DFT results

Crystal & System & Theory & Remark & Result \\
\hline
W (110), bare & reaction [C6H6N]* + MoO2Cl2 → Cl* + [C6H6N]MoO2Cl* at a full inhibitor layer of aniline (bound by aniline → C6H6N* + ½ H2; 2.7 per nm²), 1.48 nm² cell & rev-vdW-DF2//r²SCAN+rVV10 & not checked against measurements & ΔE_rxn (separated reactants → adsorbed products) -0.63 eV \\
amorphous MoO3 with 4.1 OH per nm² (a model of molybdenum's native oxide), carrying the product of O-H* + Ru(EtCp)(NC4H4) → O-Ru(EtCp)* + pyrrole & H2 adsorbed, 1.46 nm² cell & transition-state theory on rev-vdW-DF2//r²SCAN+rVV10 & not checked against measurements; one patch of a glass that a learned potential made; the precursor's own reaction is doubtful & Arrhenius E_a for molecular desorption at 250 °C 0.00 eV; log10 of the molecular desorption rate constant in s⁻¹ at 150 °C 12.5; log10 of the molecular desorption rate constant in s⁻¹ at 250 °C 12.5; log10 of the molecular desorption rate constant in s⁻¹ at 350 °C 12.5; log10 of the molecular desorption rate constant in s⁻¹ at 450 °C 12.5 \\
Ru (0001), bare & bis(acetylacetonato)dicarbonylruthenium adsorbed on a full inhibitor layer of acetic acid (bound by AcOH → C2H3O2* + ½ H2; 7.6 per nm²), less one molecule per cell,, 1.57 nm² cell & transition-state theory on r²SCAN+rVV10 & not checked against measurements; with estimated vibrations & Arrhenius E_a for molecular desorption at 250 °C 0.84 eV; log10(ν_des / s⁻¹) for desorption of the intact molecule at 250 °C 18.7; log10 of the molecular desorption rate constant in s⁻¹ at 150 °C 8.7; log10 of the molecular desorption rate constant in s⁻¹ at 250 °C 10.7; log10 of the molecular desorption rate constant in s⁻¹ at 350 °C 11.9 \\
aminated monoclinic HfO2(001), with 3.8 bridging NH2 and 3.8 bridging OH per nm² & reaction [C6H5N]H* + HfCl4 → [C6H5N]HfCl3* + HCl at a full inhibitor layer of aniline (bound by aniline + NH2* → C6H6N* + NH3; 3.8 per nm²), less one molecule per cell,, 1.06 nm² cell, gas at 10 Pa & transition-state theory on optB88-vdW//r²SCAN+rVV10 & not checked against measurements; from a constrained structure, not a true saddle; the slab has a lower form; the true top may be higher; with estimated vibrations & log10 of the net rate per site in s⁻¹ at 150 °C, ignoring competing reactions -2.1; log10 of the net rate per site in s⁻¹ at 250 °C, ignoring competing reactions 0.8; log10 of the net rate per site in s⁻¹ at 350 °C, ignoring competing reactions 2.6 \\
Mo (110), bare & MoO2Cl2 adsorbed on a full inhibitor layer of hexanethiol (bound by HexSH → C6H13S* + ½ H2; 5.9 per nm²), 1.54 nm² cell & transition-state theory on optB88-vdW//r²SCAN+rVV10 & not checked against measurements; it binds more strongly between the inhibitors; with estimated vibrations & Arrhenius E_a for molecular desorption at 400 °C 0.55 eV; log10 of the molecular desorption rate constant in s⁻¹ at 250 °C 11.1; log10 of the molecular desorption rate constant in s⁻¹ at 400 °C 12.3; log10 of the molecular desorption rate constant in s⁻¹ at 550 °C 13.0 \\
a-Si3N4 with 4.3 NH2/nm² and 4.3 NH/nm² & reaction [C2H3O2]* + MoCp2H2 → H* + [C2H3O2]MoH(C5H5)2 (MoCp2H2 = bis(cyclopentadienyl)dihydridomolybdenum) at a full inhibitor layer of acetic acid (bound by AcOH + NH2* → C2H3O2* + NH3; 4.3 per nm²), less one molecule per cell,, 1.16 nm² cell, gas at 10 Pa & transition-state theory on rev-vdW-DF2//r²SCAN+rVV10 & not checked against measurements; a higher saddle may lie on the way; an unconfirmed saddle; its edge-sharing tetrahedra may be unusually reactive; one patch of a glass that a learned potential made; the slab has a lower form; with estimated vibrations & Arrhenius E_a of the reaction from the adsorbed state at 250 °C 3.04 eV; lg(k/s⁻¹) for the reaction starting from the adsorbed state, 250 °C -17.8; log10(k_rev/s⁻¹) at 250 °C -5.0; log10 of the probability of reaction per gas-surface collision at 250 °C -28.6 \\
Cl-terminated Si(100)-(2×1), one Cl per surface dimer atom & reaction Hf(NEtMe)4 → Hf(NEtMe)3* + NEtMe* (opening one of the surface's Si-Si bonds; Hf(NEtMe)4 = tetrakis(ethylmethylamido)hafnium), 1.18 nm² cell & optB88-vdW//r²SCAN+rVV10 & r2SCAN+rVV10 missed its lab check on barriers; a higher saddle may lie on the way; a lower path may exist; crowded by its periodic images & saddle-point energy relative to the isolated reactants 2.10 eV \\
bare NiSi(010), in the setting Pnma, whose b is the shortest axis & reaction MoCl5 → MoCl4* + Cl* at a full inhibitor layer of (dimethylamino)trimethylsilane (bound by SiMe3(NMe2) → SiC5H14N* + ½ H2; 0.9 per nm²), 1.13 nm² cell & optB88-vdW//r²SCAN+rVV10 & not checked against measurements; an unconfirmed saddle; the slab has a lower form & activation barrier from the adsorbed state 0.23 eV \\
a-SiO2 with a surface OH coverage of 4.1 per nm² & bis(1-dimethylamino-2-propoxo)copper adsorbed on a full inhibitor layer of (dimethylamino)trimethylsilane (bound by SiMe3(NMe2) + H* → SiC3H9* + C2H7N; 2.8 per nm²), less one molecule per cell,, 1.45 nm² cell & transition-state theory on optB88-vdW//r²SCAN+rVV10 & not checked against measurements; one patch of a glass that a learned potential made; the slab has a lower form; with estimated vibrations & Arrhenius E_a for molecular desorption at 250 °C 1.32 eV; log10 of the molecular desorption rate constant in s⁻¹ at 150 °C 3.4; log10 of the molecular desorption rate constant in s⁻¹ at 250 °C 6.4; log10 of the molecular desorption rate constant in s⁻¹ at 350 °C 8.4 \\
fluorine-functionalized amorphous Al2O3 at a coverage of 7.2 F/nm² & HfCl4 adsorbed on a full inhibitor layer of (dimethylamino)trimethylsilane (bound by SiMe3(NMe2) → SiMe3(NMe2)*; 0.9 per nm²), 1.11 nm² cell & transition-state theory on ωB97M-V//r²SCAN+rVV10 & not checked against measurements; one patch of a glass that a learned potential made; the slab has a lower form; with estimated vibrations & Arrhenius E_a for molecular desorption at 250 °C 1.47 eV; log10 of the molecular desorption rate constant in s⁻¹ at 150 °C 0.0; log10 of the molecular desorption rate constant in s⁻¹ at 250 °C 3.4; log10 of the molecular desorption rate constant in s⁻¹ at 350 °C 5.7 \\
bare Cu(111) & reaction C2F3O2* + H2 → CF3COOH + H* at a full inhibitor layer of CF3COOH (bound by CF3COOH → C2O2F3* + ½ H2; 6.1 per nm²), 1.48 nm² cell & r²SCAN+rVV10 & - & d_TS(H–O) of the bond formed in the reaction 1.09 Å; transition-state distance of the cleaved H-H bond 1.22 Å; smallest of the 3 scissile oxygen–copper bond distances at the transition state 2.10 Å; longest oxygen–copper distance in the transition state among the 3 such bonds broken in the reaction 2.92 Å; lower limit on the imaginary-mode wavenumber at the TS 593 1/cm; ΔZPE‡ relative to the separated reactants 0.09 eV \\
clean Mo(110) vs. amorphous HfO2 with 6.7 OH/nm² & initial uptake of tricarbonyl(cycloheptatriene)molybdenum with no inhibitor, precursor at 10 Pa & transition-state theory on r²SCAN+rVV10 (no better than guessing on published processes) & this method missed its lab check on sticking probabilities; first steps on ideal surfaces, not a film's selectivity; one patch of a glass that a learned potential made; the limits are for a further step that takes 1 s or no time; this approach missed its lab check on selectivity; uptake on HfO2 may be too low; uptake on Mo(110) may be too high & minimum log10 ratio of the uptake rate on Mo(110) to that on HfO2 at 150 °C 11.1; upper estimate of log10 of the uptake rate on Mo(110) relative to HfO2 at 150 °C 12.2 \\
Cu2O(100) with 5.6 bridging OH per nm² (a model of copper's native oxide) & reaction butanal → butanal* (bound by its C and its O, with one of the surface's OH pulled off it and onto the C), 1.43 nm² cell, gas at 10 Pa & transition-state theory on optB88-vdW//r²SCAN+rVV10 & r2SCAN+rVV10 missed its lab check on sticking probabilities; the product can fall back, so it assumes a further step that takes 1 s & log10 of the net rate per site in s⁻¹ at 150 °C, ignoring competing reactions -6.2; log10 of the net rate per site in s⁻¹ at 250 °C, ignoring competing reactions -7.8; log10 of the net rate per site in s⁻¹ at 350 °C, ignoring competing reactions -8.9; log10 of the net rate per site in s⁻¹ at 450 °C, ignoring competing reactions -9.7 \\
clean Cu(111) vs. amorphous HfO2 with 6.7 OH/nm² & initial uptake of (cyclopentadienyl)trimethoxohafnium with no inhibitor, precursor at 10 Pa & transition-state theory on optB88-vdW//r²SCAN+rVV10 (no better than guessing on published processes) & r2SCAN+rVV10 missed its lab check on sticking probabilities; first steps on ideal surfaces, not a film's selectivity; one patch of a glass that a learned potential made; this approach missed its lab check on selectivity; uptake on HfO2 may be too high & log10 of the ratio of the uptake rate on Cu(111) to that on HfO2 at 250 °C -6.0 \\
Co (0001), bare & reaction Ru(tmm)(CO)3 → C7H5O3Ru* + H* (by C-H scission; Ru(tmm)(CO)3 = tricarbonyl(trimethylenemethane)ruthenium) at a full inhibitor layer of butylphosphonic acid (bound by BuPO3H2 → PC4H10O3* + ½ H2; 5.4 per nm²), 1.47 nm² cell & optB88-vdW//r²SCAN+rVV10 & not checked against measurements; from a constrained structure, not a true saddle; the inhibitors move aside, over an unknown barrier & saddle-point energy relative to the isolated reactants 7.72 eV; activation barrier from the adsorbed state 8.18 eV; ΔE_TS = E_TS(with inhibitor) − E_TS(without inhibitor), best site on each surface 9.69 eV \\
4H-SiC(0001), with one OH on each top Si atom & reaction O-H* + Hf(OtBu)4 → O-Hf(OtBu)3* + tBuOH (Hf(OtBu)4 = tetrakis(tert-butoxo)hafnium), 1.80 nm² cell, gas at 10 Pa & transition-state theory on optB88-vdW//r²SCAN+rVV10 & r2SCAN+rVV10 missed its lab check on sticking probabilities; on the hexagonally stacked one of this polytype's two terraces & log10 of the net rate per site in s⁻¹ at 150 °C, ignoring competing reactions 0.3; log10 of the net rate per site in s⁻¹ at 250 °C, ignoring competing reactions -1.1; log10 of the net rate per site in s⁻¹ at 350 °C, ignoring competing reactions -2.1; log10 of the net rate per site in s⁻¹ at 450 °C, ignoring competing reactions -2.8 \\
bare TiN(100) & reaction Ru(tmm)(CO)3 → Ru(tmm)(CO)2* + CO* (Ru(tmm)(CO)3 = tricarbonyl(trimethylenemethane)ruthenium) at a full inhibitor layer of octylphosphonic acid (bound by OctPO3H2 → PC8H18O3* + ½ H2; 5.0 per nm²), less one molecule per cell,, 1.78 nm² cell, gas at 10 Pa & transition-state theory on r²SCAN+rVV10 & not checked against measurements; from a constrained structure, not a true saddle; its electronic state is in doubt; the final products' energy is unknown; with estimated vibrations & log10 of the net rate per site in s⁻¹ at 150 °C, ignoring competing reactions -37.5; log10 of the net rate per site in s⁻¹ at 250 °C, ignoring competing reactions -30.8; log10 of the net rate per site in s⁻¹ at 350 °C, ignoring competing reactions -26.2 \\
wurtzite CoO(0001) with 5.7 bridging OH per nm² (a model of cobalt's native oxide), carrying the product of Mo(CO)6 → Mo(CO)5* + CO & reaction Mo(CO)5* + H2 → Mo(CO)5(H2) (which leaves the surface), 1.40 nm² cell, gas at 10 Pa & transition-state theory on optB88-vdW//r²SCAN+rVV10 & not checked against measurements; this method nearly closes the oxide's gap & log10 of the net rate per site in s⁻¹ at 150 °C, ignoring competing reactions -5.2; log10 of the net rate per site in s⁻¹ at 250 °C, ignoring competing reactions -3.6; log10 of the net rate per site in s⁻¹ at 350 °C, ignoring competing reactions -2.4; log10 of the net rate per site in s⁻¹ at 450 °C, ignoring competing reactions -1.6 \\
OH-terminated hexagonal La2O3(0001) at a coverage of 10.0 OH nm⁻² & reaction [C6H6N]* + Ru(EtCp)2 → EtCp* + [C6H6N]Ru(EtCp) (Ru(EtCp)2 = bis(ethylcyclopentadienyl)ruthenium) at a full inhibitor layer of aniline (bound by aniline + OH* → C6H6N* + H2O; 3.3 per nm²), 1.20 nm² cell, gas at 10 Pa & transition-state theory on rev-vdW-DF2//r²SCAN+rVV10 & not checked against measurements; from a constrained structure, not a true saddle; the final products' energy is unknown; the slab has a lower form; the surface has many forms, and lower ones may exist; with estimated vibrations & log10 of the net rate per site in s⁻¹ at 150 °C, ignoring competing reactions -61.0; log10 of the net rate per site in s⁻¹ at 250 °C, ignoring competing reactions -49.6; log10 of the net rate per site in s⁻¹ at 350 °C, ignoring competing reactions -41.9 \\
a-InGaZnO4 with a surface OH coverage of 6.9 per nm² & reaction O-H* + MoOCl4 → O-MoOCl3* + HCl, 1.16 nm² cell, gas at 10 Pa & transition-state theory on HSE06-D3(BJ)//r²SCAN+rVV10 & r2SCAN+rVV10 missed its lab check on sticking probabilities; a higher saddle may lie on the way; an unconfirmed saddle; from a constrained structure, not a true saddle; includes a rearrangement of the surface; one patch of a glass that a learned potential made; other bonds change too; the adsorbed molecule has a nearly broken bond; the slab has a lower form; with estimated vibrations & log10 of the net rate per site in s⁻¹ at 150 °C, ignoring competing reactions -6.9; log10 of the net rate per site in s⁻¹ at 250 °C, ignoring competing reactions -3.0; log10 of the net rate per site in s⁻¹ at 350 °C, ignoring competing reactions -0.3; log10 of the net rate per site in s⁻¹ at 450 °C, ignoring competing reactions 1.6 \\
bare (110) face of NiAl & bis(ethylcyclopentadienyl)ruthenium adsorbed on a full inhibitor layer of aniline (bound by aniline → C6H6N* + ½ H2; 4.3 per nm²), 0.92 nm² cell & r²SCAN+rVV10 & - & interatomic distance of the closest molecule–inhibitor hydrogen–hydrogen pair 2.13 Å; z(Ru, precursor) − z(top heavy atom, undisturbed layer) 2.8 Å; Q_Bader(adsorbate) 0.00 e \\
a-TiO2 with a surface OH coverage of 4.1 per nm² & Mo(C6H6)2 adsorbed, 1.46 nm² cell & transition-state theory on HSE06-D3(BJ)//r²SCAN+rVV10 & not checked against measurements; a structure isn't fully relaxed; an electron probably moves on adsorption; one patch of a glass that a learned potential made; the adsorbed molecule is an ion & Arrhenius E_a for molecular desorption at 250 °C 1.13 eV; log10 of the molecular desorption rate constant in s⁻¹ at 150 °C 3.0; log10 of the molecular desorption rate constant in s⁻¹ at 250 °C 5.6; log10 of the molecular desorption rate constant in s⁻¹ at 350 °C 7.4; log10 of the molecular desorption rate constant in s⁻¹ at 450 °C 8.6 \\
W native oxide, modeled as a-WO3 with 4.1 OH/nm² & reaction O-H* + MoO2Cl2 → O-MoO2Cl* + HCl at a full inhibitor layer of 3-hexyne (bound by hexyne + H* → C6H11*; 2.7 per nm²), 1.46 nm² cell, gas at 10 Pa & transition-state theory on HSE06-D3(BJ)//r²SCAN+rVV10 & not checked against measurements; from a constrained structure, not a true saddle; one patch of a glass that a learned potential made; with estimated vibrations & Arrhenius E_a of the reaction from the adsorbed state at 400 °C 1.79 eV; lg(k/s⁻¹) for the reaction starting from the adsorbed state, 400 °C -1.6; log10(k_rev/s⁻¹) at 400 °C 6.8; log10 of the probability of reaction per gas-surface collision at 400 °C -14.3 \\
Si0.5Ge0.5(100), with OH on each dimer's Si and H on its Ge, on alternate sides of the row & reaction MoO2Cl2 → MoOCl2(H)* + O* (in which the surface's Si-Ge bond parts, with what it took from the surface in brackets, with further changes of bonds), 1.22 nm² cell & rev-vdW-DF2//r²SCAN+rVV10 & r2SCAN+rVV10 missed its lab check on barriers; a lower, reacted state exists; one random arrangement of the alloy & activation barrier from the adsorbed state 0.78 eV \\